We ran DFT (LDA) on Hf2Zr2Ti3N7 (R3m) (+1.5% biaxial strain in the (0001) plane) and found that its volume is 10.6 A^3/atom.
When ZnGaAlO4 (Imma) is calculated with DFT-r2SCAN, the volume is 9.9 A^3/atom.